Computed values

RPBE on rescaled r2SCAN geometries predicts that a free-standing 1.06 nm thick (110) film of IrAl (space group Pm-3m) (5 atomic layers, with 7.9 F atoms/nm² adsorbed in an ordered layer on the top face, 300 K, current along [001]) (remark: not checked against measurements) has a ballistic conductance per unit width at E − E_F = -0.2 eV of 9.93 G₀/nm, a ballistic conductance per unit width at E − E_F = -0.1 eV of 9.60 G₀/nm, a ballistic conductance per unit width at E − E_F = +0.1 eV of 8.61 G₀/nm and a ballistic conductance per unit width at E − E_F = +0.2 eV of 7.63 G₀/nm.
ωB97M-V//r2SCAN+rVV10 gives the ligand transfer F* + Hhfac → hfac* + HF, which hands hfac to a top Hf atom (originally bonded to 6 F) on a-HfF₄ (1.39 nm² supercell) (remark: not checked against measurements; one site of one small amorphous model; the product has a lower form) an overall reaction energy, separated reactants to separated products of 0.42 eV and a reaction energy of the product desorption step of 0.49 eV.
HSE06 at r2SCAN's lattice gives C on O's site next to interstitial Cu in α-quartz SiO2 (space group P3221) (charge 0, C1 symmetry) a ⟨d(C–Si)⟩ over 2 Si neighbors of the defect C of 1.756 angstrom.
r2SCAN gives the Shockley partial of 30° character in cadmium telluride (CdTe) (space group F-43m, #216) (Burgers vector 1/6⟨112⟩, line along ⟨110⟩, glide plane (111), core structure: shuffle set, without the glide set's core column, dipole array with cores 21 Å apart) (remark: this method missed its lab check; the cell has little or no gap, so it may not be converged) a ΔE_core per unit dislocation length, referenced to the structure most stable in r2SCAN, averaged over the Cd-core and Te-core dislocations of 0.251 eV/Å.
LDA gives antipolar orthorhombic (Pbca) Hf0.5Zr0.5O2 with Ge on 6.25% of the cation sites (clamped to the polar phase's (001) plane at +1% biaxial strain, in its own lowest orientation, one quasi-random Hf15Zr15Ge2O64 cell) (remark: not checked against measurements) a shortest cell edge in the pseudocubic setting of 4.907 angstrom, an intermediate edge length of the pseudocubic cell of 5.027 angstrom and a longest pseudocubic lattice parameter of 5.266 angstrom.
r2SCAN on HSE06 geometries gives a copper-for-zirconium substitution (Cu_Zr) in baddeleyite (zirconia) (charge -2, spin 1/2, about C1 symmetry, nucleus: O with 4 Zr at 2.14 to 2.26 Å, 4.41 Å from the atom with the most spin) an electric quadrupole interaction constant eQV_zz/h of O-17 of -0.85 MHz and an integrated spin magnetization in the atom's Voronoi volume of 0.007 electrons.
r2SCAN gives an Er substitutional on In in monoclinic ordered In0.125Al0.875N (space group No. 8) (atomically ordered alloy) a number of unpaired non-4f electrons (q = +1) of 1 and a number of unpaired non-4f electrons (q = 0) of 0.0.
ωB97M-V//ωB97X-D3(BJ) gives the gas-phase oxidative addition Ir(C2H4)Cp + NH3 → IrH(C2H4)(NH2)Cp an Eckart κ(T) for the highest transition state at T = 100 °C of 1, an Eckart κ(T) for the highest transition state at T = 200 °C of 1, an Eckart κ(T) for the highest transition state at T = 300 °C of 1 and an Eckart κ(T) for the highest transition state at T = 400 °C of 1.
HSE06 on r2SCAN+rVV10 geometries gives layered hexagonal (held flat) AlN with Sc on 16.7% of the cation sites (clamped to the wurtzite phase's (0001) plane at +1% biaxial strain, one quasi-random Al40Sc8N48 cell) (remark: not checked against measurements) a highest occupied eigenvalue with the wurtzite film's set to zero (anion alignment) of 1.38 eV and a conduction-band minimum (CBM) position vs. that of the WZ film, with energies lined up at the anions of -0.37 eV.
HSE06 gives O vacancy with added H near the amorphous Al₂O₃/amorphous InGa₃Zn₂O₈ interface (z = 0.4 Å into amorphous Al₂O₃, with z = 0 at interface 2) (remark: one site in one model; shallow levels aren't counted; the passivant doesn't stay bonded at the defect; includes a wider rearrangement of the stack) a charge state stable throughout the band gap of amorphous InGa₃Zn₂O₈ of 3 e.
PBEsol on rescaled r2SCAN geometries gives a freestanding [111]-oriented nanowire, 0.98 nm in diameter, of tantalum (Ta) (space group Im-3m, #229) (longitudinal transport at 300 K, 12 atoms per period) (remark: not checked against measurements; functionals differ widely on its moments) a Sharvin conductance of 13.1 G₀, a ballistic electrical conductance divided by cross-section area of 1.36 ×10¹⁵ S/m², a ratio of ballistic conductance per cross-sectional area to that of the bulk of 0.753 and a σ/σ_bulk (same constant τ) of 0.463.
r2SCAN gives the 24 Zn atoms in low-density a-InGaZnO₄ (ρ = 5.24 g/cm³) (quenched, defect-free, sample ID 8) (remark: not checked against measurements; a learned potential made the glass) an initial-state Zn 1s core-level shift (CLS) from the mean binding energy of all Zn sites, averaged over the 22 with 4 O nearest neighbours of -0.04 eV.
HSE06 on r2SCAN geometries predicts that a Zn atom (bonded to 4 O; 3.50 Å from the defect) at an O vacancy holding one H (charge -1; as H on metal; the missing O was bonded to 1 In and 3 Zn; nearest metals Zn at 1.5 Å, Zn at 2.0 Å, Zn at 2.1 Å, In at 2.1 Å and In at 3.5 Å) in amorphous In-Zn oxide (In:Zn = 1:3) (remark: such values missed their lab check; a learned potential made the glass; it may ionize in a larger cell; metals trap two of the electrons, and in HSE06 such forms are almost never as stable as charge +1) has a C_Q(⁶⁷Zn) of 28.0 MHz.
LDA predicts that wurtzite-structure GaN with 41.7% of its cation sites occupied by Sc ((0001) epitaxial film, -3% biaxial strain, alloy modeled by one Ga₂₈Sc₂₀N₄₈ SQS, polarization reversal of 48 formula units along the lowest path found without constraints) (remark: not checked against measurements) has a ferroelectric switching barrier of 85.0 meV per formula unit.
r2SCAN+rVV10 predicts that 4-atom Al cluster on clean Ge(100), p(2×2) asymmetric-dimer reconstruction (minimum-energy piled-up or vertical arrangement) (remark: an atom lies within the surface) has a shortest Al-Al distance in the cluster of 2.65 angstrom, a d_min(Ge_surf) of 2.46 angstrom, a Bader net charge on the supported cluster (positive = electron-deficient) of 2.92 e, a Σm_Hirshfeld over the cluster atoms (spin only) of 0.0 Bohr magnetons and an adhesion energy relative to the free cluster frozen in its supported geometry (positive = bound) of 6.59 eV.
a mean-field microkinetic model on optB88-vdW//rev-vdW-DF2 (worse than guessing on published processes) gives thermal ALD of TiSi2 on Si-terminated C54-TiSi2(111) from TiI4, then SiH4 (doses: 10 Pa for 2 s then 100 Pa for 10 s, with 5 s purges) (remark: this model missed its lab check; some by-products' volatility is assumed; saturation is unsure, as dense layers rebuild the surface; self-limited growth) a net Si atom uptake per ALD cycle at 300 °C of 4.9 atoms/nm², a net Ti atom uptake per ALD cycle at 300 °C of 2.4 atoms/nm², a net Si atom uptake per ALD cycle at 400 °C of 4.9 atoms/nm² and a net Ti atom uptake per ALD cycle at 400 °C of 2.5 atoms/nm².